Simulation summary

clean (100)-oriented TiN surface, reaction C4H4N* + H2 → pyrrole + H* at a full inhibitor layer of pyrrole (bound by pyrrole → C4H4N* + ½ H2; 3.9 per nm²), 1.78 nm² cell / rev-vdW-DF2//r2SCAN+rVV10 (remark: r2SCAN+rVV10 missed its lab check on layers' densities and losses; a lower path may exist; includes a rearrangement of the surface) / energy barrier with respect to the adsorbed state 0.89 eV
amorphous MoO3 with 4.1 OH per nm² (a model of molybdenum's native oxide), carrying the product of Ru(PhEt)(Et-chd) → Ru(PhEt)* + Et-chd, reaction Ru(PhEt)* + H2 → RuH(PhEt)* + H* (with that H on an atom that held the fragment), 1.46 nm² cell / HSE06-D3(BJ)//r2SCAN+rVV10 (remark: not checked against measurements; a lower path may exist; a structure isn't fully relaxed; from a constrained structure, not a true saddle; includes a rearrangement of the surface; its electronic state is in doubt; one patch of a glass that a learned potential made; the precursor's own reaction is doubtful) / energy barrier with respect to the adsorbed state 1.08 eV
(0001)-oriented β-Si3N4 surface exposing 6.0 Si-H sites/nm² and 6.0 NH sites/nm², reaction Ru(dmbd)(CO)3 → Ru(dmbd)(CO)2* + CO (Ru(dmbd)(CO)3 = tricarbonyl(2,3-dimethylbutadiene)ruthenium), 1.50 nm² cell / HSE06-D3(BJ)//r2SCAN+rVV10 (remark: r2SCAN+rVV10 missed its lab check on barriers) / energy barrier with respect to the adsorbed state 2.18 eV / energy of the transition state with respect to the separated reactants 1.45 eV
Si(100)-(2×1) with two Cl per dimer, one on each dimer atom, reaction Hf(MeCp)2Me(OMe) → HfC13H17O(Cl)* + CH3* (in which the surface's Si-Cl bond parts, with what it took from the surface in brackets; Hf(MeCp)2Me(OMe) = methoxo(methyl)bis(methylcyclopentadienyl)hafnium), 1.18 nm² cell / HSE06-D3(BJ)//r2SCAN+rVV10 (remark: r2SCAN+rVV10 missed its lab check on barriers) / energy barrier with respect to the adsorbed state 1.81 eV / energy of the transition state with respect to the separated reactants 1.12 eV